Computed values

A nanosheet of monoclinic PdTeO3 [P21/m, No. 11] (2 layers thick) was studied in DFT-LDA, where its valence band maximum below the vacuum level equals 4.7 eV.
A (110)-oriented surface of rhombohedral nickel gallium oxide (NiGaO3) [R-3, No. 148] (slab thickness = 8.0 Å) was studied in DFT (PBEsol), where its valence band maximum below the vacuum level equals 6.8 eV.
The (100) surface of Ba2TbNbO6 [I4/m] (5.9 Å film) was studied in HSE06 hybrid DFT, where its valence band maximum below the vacuum level equals 4.9 eV.
A (10-10)-oriented surface of trigonal magnesium lead selenide (MgPb2Se3) [P-3m1, No. 164] (slab thickness = 7.2 Å) was studied in WC, where its valence band maximum below the vacuum level equals 4.7 eV.
A (010)-oriented surface of monoclinic potassium ruthenium lead oxide (KRuPb2O6) [P21/c, No. 14] (slab thickness = 6.3 Å) was studied in r2SCAN meta-GGA, where its valence band maximum below the vacuum level equals 5.2 eV.
A nanosheet of triclinic Re2SSeTe2 [P-1, No. 2] (layer number N = 1) was studied in mBEEF, where its valence band maximum below the vacuum level equals 5.3 eV.
Within HSE06 hybrid DFT, a (010)-oriented surface of monoclinic cesium beryllium oxide (Cs2BeO2) [C2/m, No. 12] (slab thickness = 8.8 Å) is found to have a valence band maximum below the vacuum level of 3.7 eV.
Within SCAN, tetragonal AlB2P2As(100) [I-4m2, No. 119] (slab thickness = 3.4 Å) is found to have a valence band maximum below the vacuum level of 5.2 eV.
Within r2SCAN meta-GGA, monoclinic GaAl2AsSb2(010) [Cm, No. 8] (slab thickness = 6.4 Å) is found to have a valence band maximum below the vacuum level of 5.2 eV.
A (100)-oriented surface of tetragonal indium gallium antimonide (InGa4Sb5) [I-4, No. 82] (slab thickness = 9.8 Å) was studied in r2SCAN meta-GGA, where its valence band maximum below the vacuum level equals 4.9 eV.
Within r2SCAN meta-GGA, tetragonal In4AlP3Sb2(100) [I-4m2, No. 119] (slab thickness = 6.4 Å) is found to have a valence band maximum below the vacuum level of 4.8 eV.
Within HSE06 hybrid DFT, the (11-20) surface of Cd2Zn2Se3Te [R3m] (4.2 Å film) is found to have a valence band maximum below the vacuum level of 6.2 eV.
Within DFT (PBEsol), a (100) film of K2MgGeSe4 (about 12 Å thick (on the ordered crystal's own axes)) is found to have a valence band maximum below the vacuum level of 5.8 eV.
monoclinic GaAlB2P4(010) [Cm, No. 8] (slab thickness = 8.7 Å) was studied in DFT (PBEsol), where its valence band maximum below the vacuum level equals 5.4 eV.
Within HSE12+SOC, a nanosheet of monoclinic Bi2Sb4S4Te5 [Cm, No. 8] (2 layers thick) is found to have a valence band maximum below the vacuum level of 5.3 eV.
Within r2SCAN+D3(BJ), a nanosheet of trigonal InGaSSe [P3m1, No. 156] (2 layers thick) (remark: doubtful) is found to have a valence band maximum below the vacuum level of 6.0 eV.
tetragonal Ag2InBS4(100) [I-4, No. 82] (slab thickness = 5.5 Å) was studied in HSE06 hybrid DFT, where its valence band maximum below the vacuum level equals 5.9 eV.
The (100) surface of In3Ga2As2Sb3 [I-4m2] (4.4 Å film) was studied in r2SCAN meta-GGA, where its valence band maximum below the vacuum level equals 4.8 eV.
Within DFT (PBEsol), a (101)-oriented surface of tetragonal sodium magnesium antimonide (NaMgSb) [P4/nmm, No. 129] (slab thickness = 11.8 Å) is found to have a valence band maximum below the vacuum level of 4.7 eV.
Within DFT (PBEsol), a (001)-oriented surface of chlorargyrite (AgCl) (slab thickness = 10.9 Å) is found to have a valence band maximum below the vacuum level of 5.4 eV. As measured, AgCl (Fm-3m) has an ionisation energy of 7.55 eV (UPS).
Within DFT-LDA, a (010)-oriented surface of monoclinic scandium telluride (Sc2Te3) [P21/m, No. 11] (slab thickness = 8.1 Å) is found to have a valence band maximum below the vacuum level of 5.7 eV.
Within r2SCAN meta-GGA, trigonal HgZnSeTe(11-20) [P3m1, No. 156] (slab thickness = 8.6 Å) is found to have a valence band maximum below the vacuum level of 5.5 eV.
The (010) surface of Rb2HOCl [P21/m] (8.8 Å film) was studied in r2SCAN meta-GGA, where its valence band maximum below the vacuum level equals 4.9 eV.
A (100)-oriented surface of monoclinic potassium tin telluride (K2Sn3Te5) [C2/m, No. 12] (slab thickness = 13.6 Å) was studied in DFT-LDA, where its valence band maximum below the vacuum level equals 3.8 eV.
Within LAK, monoclinic Pb3S2Se(010) [P21/m, No. 11] (slab thickness = 8.4 Å) is found to have a valence band maximum below the vacuum level of 4.8 eV.
Within HSE06 hybrid DFT, a (010) surface slab of magnesium cadmium selenide (MgCd4Se5) (~9 Å thick ({110} of the parent cubic lattice), outermost Se replaced by S) is found to have a valence band maximum below the vacuum level of 6.5 eV.
Within r2SCAN meta-GGA, a (11-20)-oriented surface of trigonal indium gallium phosphide (InGaP2) [P3m1, No. 156] (slab thickness = 6.0 Å) is found to have a valence band maximum below the vacuum level of 5.7 eV.
A (100)-oriented surface of orthorhombic vanadium titanium molybdenum oxide (V2TiMoO8) [Cmm2, No. 35] (slab thickness = 9.7 Å) was studied in HSE06 hybrid DFT (remark: doubtful), where its valence band maximum below the vacuum level equals 6.6 eV.
Within HSE06 hybrid DFT, orthorhombic HfTi2SiO8(100) [Imm2, No. 44] (slab thickness = 9.6 Å) is found to have a valence band maximum below the vacuum level of 8.4 eV.
Within r2SCAN meta-GGA, orthorhombic Rb2VCl3F(100) [Immm, No. 71] (slab thickness = 4.2 Å) (remark: not the ground state) is found to have a valence band maximum below the vacuum level of 3.3 eV.
tetragonal AlBN2(100) [P-4m2, No. 115] (slab thickness = 4.2 Å) was studied in LAK, where its valence band maximum below the vacuum level equals 5.6 eV.
Within BLYP, orthorhombic RbH2OF(010) [Pnma, No. 62] (slab thickness = 6.2 Å) is found to have a valence band maximum below the vacuum level of 6.3 eV.